LaDyAl2O6 [R32]
functional: DFT (PBEsol)
a-axis length: 5.311 Å
lattice parameter c: 12.86 Å
density: 7.157 g cm⁻³
avg. NN distance r_NN: 1.985 Å

Sb2S2Te [I4/mmm, tetragonal]
functional: DFT (r2SCAN)
a-axis length: 4.504 Å
lattice parameter c: 12.66 Å
density: 5.629 g cm⁻³
avg. NN distance r_NN: 2.856 Å
distance from tellurium to the closest atom in its first coordination shell: 3.632 Å
longest center-to-vertex distance in the Te coordination polyhedron: 3.884 Å

TaNbO5 [P2_1/m, monoclinic]
functional: DFT (PBEsol)
a-axis length: 3.900 Å
lattice constant b: 3.832 Å
lattice parameter c: 12.96 Å
density: 6.069 g cm⁻³
avg. NN distance r_NN: 1.889 Å
β angle of the conventional unit cell: 90.11 deg

sodium ferrite (NaFeO2) [R-3m, rhombohedral], uniaxial strain ∥ [0001]: -0.8%
functional: DFT (LDA)
a-axis length: 2.860 Å
lattice parameter c: 15.10 Å
density: 5.163 g cm⁻³
avg. NN distance r_NN: 2.001 Å
distance from iron to the closest atom in its first coordination shell: 1.914 Å
longest center-to-vertex distance in the Fe coordination polyhedron: 1.914 Å
measured: unstrained NaFeO2 (F5_1 type, R-3m): a = 3.03, c = 15.96 Å; unstrained NaFeO2 (phase not stated): density = 4.05 g/cm³